Within r²SCAN+D3(BJ), a Nb atom occupying a Hf lattice site (Nb_Hf) in SnHfS4 (P-3m1) (1/4 substitution) is found to have a calculated gap between filled and empty levels of 0.000 eV.
Within r²SCAN, ordered In0.8Ga0.2As (Cm) is found to have a calculated gap between filled and empty levels of 0.024 eV.
Within r²SCAN, a neutral Te-on-Sb antisite (Te_Sb) (next to 2 Se and 4 Te) in ordered Sb2Se1.5Te1.5 (P-1) (30-atom supercell) is found to have a calculated gap between filled and empty levels of 0.000 eV.
A P atom occupying a Si lattice site (P_Si) (site 5 of 8) in GeSi2 (Cm) (P doping level: 12.5%) was studied in GGA-PBEsol, where its calculated gap between filled and empty levels equals 0.000 eV.
Within GGA-PBEsol, CuAu-ordered Ga2SbAs (P-4m2) is found to have a calculated gap between filled and empty levels of 0.000 eV.
Within GGA-PBEsol, Sn substituting for Ga in CuPt-ordered InGaAs2 (R3m) (1 in 7) is found to have a calculated gap between filled and empty levels of 0.000 eV.
Within HSE, a Bi atom occupying a Te lattice site (Bi_Te) in CdTe (1/16 substitution) is found to have a calculated gap between filled and empty levels of 0.032 eV.
Within GFN1-xTB (tight binding), an Al atom occupying a Ge lattice site (Al_Ge) (next to 3 Ge and 1 Si) in Ge2Si (C2/m) (+0.5% biaxial strain in the (001) plane (cubic {311}), 1 in 24 substituted) is found to have a calculated gap between filled and empty levels of 0.000 eV.
Mn substituting for Cr (6-fold site) in Cr2F5 (C2/c) (1 in 8) was studied in LDA, where its calculated gap between filled and empty levels equals 0.177 eV.
Within optB86b-vdW, the neutral Se vacancy (V_Se) in rock salt SnSe (32-atom supercell) is found to have a calculated gap between filled and empty levels of 0.000 eV.
BiSbSeTe2 (P1) was studied in HSE06@PBE (remark: doubtful: the step to a band edge, which was taken from another method's bands, may not hold here), where its calculated gap between filled and empty levels equals 0.000 eV.
Within GGA-PBEsol, neutral Li in an interstitial position (Li_i) in BaS2 (C2/c) (24-atom supercell) is found to have a calculated gap between filled and empty levels of 0.000 eV.
Within r²SCAN, a neutral As-on-Al antisite (As_Al) (site 3 of 3) in ordered Ga0.625Al0.375As (P3m1) (48-atom supercell) is found to have a calculated gap between filled and empty levels of 0.519 eV.
A Ge atom occupying a Sb lattice site (Ge_Sb) in In3P2Sb (P3m1) (+2% biaxial strain in the (0001) plane (cubic {111}), 1 in 4 substituted) was studied in LDA (remark: doubtful: the moment doesn't fit the electron count, so bands are partly filled on this k-mesh), where its calculated gap between filled and empty levels equals 0.000 eV.
A cerium-on-germanium substitution in Ge3As4 (I-43d) (1 out of 12) was studied in GGA-PBE, where its calculated gap between filled and empty levels equals 0.021 eV.
The neutral C vacancy (V_C) (site 5 of 6) in SnSi5C6 (Cm) (24-atom supercell) was studied in vdW-DF-C09, where its calculated gap between filled and empty levels equals 0.000 eV.